1. SrPu3Br8 (R-3m): r2SCAN+rVV10 interlayer spacing in the crystal 5.92 Å, minimum interatomic separation between neighbouring layers 3.82 Å
2. C2H3CuN4S (P21/c): r2SCAN+rVV10 monolayer thickness between outermost atomic centers 7.45 Å, interlayer spacing in the crystal 6.68 Å, minimum interatomic separation between neighbouring layers 2.66 Å
3. BaNd₂PtO₅ (P4/mbm), (100) surface plane, Nd termination above 2 O: DFT-r2SCAN surface formation energy 1.49 J/m^2
4. K2Ag4S3 (C2/m), Ba on K's site, site 4i at 0.17 0 0.34: DFT-HSE06 (0/+1) donor level above the valence band 0.86 eV, (0/+1) donor level below the conduction band 0.02 eV
5. ordered Ga₀.₅Al₀.₅P (P4̄m2): DFT-r2SCAN hull distance 4 meV per atom, atomization energy per atom 3.93 eV atom⁻¹, density ρ 3.23 g/cm^3
6. BeZnGe₂As₄ (I4̄), vacancy on the As sublattice (V_As), Δμ at the growth limit of lowest defect ΔH_f: r2SCAN with HSE06 band edges (remark: further charges may be stable) defect formation energy of the 0 charge state for E_F at the valence band edge 1.91 eV, defect formation energy of the -1 charge state for E_F at the valence band edge 2.42 eV, defect formation energy of the -2 charge state for E_F at the valence band edge 4.02 eV, defect formation energy of the -3 charge state for E_F at the valence band edge 5.29 eV
7. 2H-tungsten disulfide, vacancy–H complex (V_W–Hᵢ): DFT-HSE06 E_bind (positive = bound) for Fermi level at the valence band maximum 1.52 eV, E_bind (positive = bound) for Fermi level in the middle of the gap 2.18 eV, E_bind (positive = bound) for neutral pair from neutral constituents 2.54 eV
8. Chevrel-phase SrMo₆S₈, dilute Sn impurity: DFT-r2SCAN (remark: it replaces Sr; with a chemical potential of -4.06 eV for the replaced atom) heat of solution with respect to the pure elemental solute 0.46 eV
9. Mg₂Au₃Zn (P4/mmm), (100) surface plane, 3 Au termination above Mg₂Zn: DFT-r2SCAN work function 4.76 eV
10. Bi2(SeO3)2(SeO4) (C2/c), interstitial H, in equilibrium with the phases into which the crystal would decompose: r2SCAN with HSE06 band edges defect formation energy at mid-gap 1.08 eV
11. thortveitite-type In2Ge2O7 (C2/m), (010) surface, ending in In over 2 O, from the bulk band edges: DFT-HSE06 E_vac − E_CBM 4.53 eV
12. Sc11Nb3O24 (P1), interstitial O: DFT-HSE06 (0/+1) donor level above the valence band 0.94 eV, (0/+1) donor level below the conduction band 3.86 eV, (−2/0) transition level above the valence band 1.90 eV, (−2/0) transition level below the conduction band 2.90 eV
13. LiB₆C (Amm2), (010) surface plane, Li termination above 2 B, from the bulk band edges: DFT-HSE06 E_vac − E_CBM 3.29 eV
14. Ag₂In₂SeS₃ (C2), interstitial H atom (Hᵢ): DFT-HSE06 (0/+1) donor level above the valence band 1.33 eV, (0/+1) donor level below the conduction band 0.02 eV
15. Cu₂GaAlTe₄ (I4̄), (101) surface plane, Te termination above Ga, from the bulk band edges: r2SCAN+rVV10 valence band maximum below the vacuum level 4.89 eV
16. wolframite indium niobate, (001) surface plane, O termination above O and InNb, from the bulk band edges: DFT-HSE06 valence band maximum below the vacuum level 8.11 eV
17. O3-NaRhO₂ (R3̄m), vacancy on the O sublattice (V_O): DD-RSH-CAM (−1/0) acceptor level above the valence band 2.78 eV, (−1/0) acceptor level below the conduction band 1.57 eV, (−2/−1) double acceptor level above the valence band 3.32 eV, (−2/−1) double acceptor level below the conduction band 1.03 eV
18. Rb₂Mg₅As₄ (Cmcm), vacancy on the Rb sublattice (V_Rb): r2SCAN+rVV10 with HSE06 band edges (remark: further charges may be stable) (−1/0) acceptor level above the valence band 0.27 eV, (−1/0) acceptor level below the conduction band 1.83 eV
19. AgMoO₂(PO₄) (P2₁/c), N substitutional on O (N_O), 4e site at (0.04, 0.16, 0.76), most favorable growth conditions for the defect: r2SCAN with HSE06 band edges defect formation energy at mid-gap 3.33 eV
20. zinc-blende boron nitride, vacancy-assisted diffusion of substitutional In on B sites, -3 charge state: DFT-HSE06 E_m (3D) 3.46 eV, energy at the top of the highest solute-atom jump 0.08 eV
21. yttrium carbodiimide (R3̄c), Hf substitutional on Y (Hf_Y), μ_i fixed by the host's decomposition phases: r2SCAN with HSE06 band edges defect formation energy of the +1 charge state for E_F at the valence band edge -1.39 eV, defect formation energy of the 0 charge state for E_F at the valence band edge 2.94 eV, defect formation energy of the -1 charge state for E_F at the valence band edge 6.85 eV, defect formation energy of the -2 charge state for E_F at the valence band edge 12.22 eV, defect formation energy of the -3 charge state for E_F at the valence band edge 16.98 eV
22. ZrFe₄Si₂ (Pnnm), (100) surface plane, a half layer of Zr termination above Fe: DFT-r2SCAN out-of-plane displacement of outer zirconium atoms (positive away from the slab centre) -0.43 Å
23. BaPbI4 (C2/m): r2SCAN+rVV10 ionization potential of the 2D sheet 6.82 eV, E_vac − E_CBM (monolayer) 3.55 eV, monolayer thickness between outermost atomic centers 3.76 Å, interlayer spacing in the crystal 6.93 Å, minimum interatomic separation between neighbouring layers 4.19 Å
24. BaSi(PO₄)₂ (C2/m), O interstitial (Oᵢ): r2SCAN with HSE06 band edges (remark: further charges may be stable) (0/+1) donor level above the valence band 1.29 eV, (0/+1) donor level below the conduction band 6.11 eV, (−2/0) transition level above the valence band 3.34 eV, (−2/0) transition level below the conduction band 4.05 eV
25. Mg₃Ag₄ (I4/mmm), (110) surface plane, Mg₃Ag₄ termination above Mg₃Ag₄: DFT-r2SCAN mean of the two principal surface stresses (tension positive) 1.0 N/m
26. AgGaSeS (Cc), (010) surface, ending in AgSe over Ga, from the bulk band edges: DFT-r2SCAN valence band maximum below the vacuum level 5.80 eV
27. monoclinic zirconia (P2₁/c), interstitial Cr atom (Crᵢ): r2SCAN with HSE06 band edges (remark: further charges may be stable) number of unpaired electrons (q = +5) 1, number of unpaired electrons (q = +4) 2, number of unpaired electrons (q = +3) 3, number of unpaired electrons (q = +2) 4, number of unpaired electrons (q = +1) 3
28. monoclinic GaAlO₃, Mg substitutional on Ga (Mg_Ga): DFT-HSE06 (remark: further charges may be stable) E_ZPL (electron capture, initial charge 0) 4.36 eV, lattice reorganization energy λ (e⁻ capture, initial q = 0) 1.38 eV, average phonon energy for electron capture in charge state 0 69 meV, lower bound on the Huang–Rhys factor S for electron capture in charge state 0 20.1, classical barrier for nonradiative electron capture in the 0 charge state 1.61 eV, emission maximum assuming radiative electron capture by a center of charge 0 2.98 eV
29. Li2Mg2P3O9N (P213), C on O's site, site 12b at -0.01 0.63 0.1: r2SCAN with HSE06 band edges number of unpaired electrons (q = +2) 0.00, number of unpaired electrons (q = +1) 1, number of unpaired electrons (q = 0) 2, number of unpaired electrons (q = -1) 1, number of unpaired electrons (q = -2) 0.00
30. beta-gallium oxide (C2/m), Sn–O complex (Sn_Ga–Oᵢ): DFT-HSE06 metastable (−1/0) acceptor level above the valence band 2.46 eV, metastable (−1/0) acceptor level below the conduction band 1.73 eV
31. Cu₂GeTe₂.₂₆₇Se₀.₇₃₃ (Imm2), random solid solution: r2SCAN+rVV10 V/N 25.1 Å3/atom
32. ordered Zr₁.₅Ti₀.₅Bi (Immm), (101) surface plane, a half layer of Ti termination above Zr: DFT-r2SCAN local moment on the titanium atoms nearest the surface 1.25 μB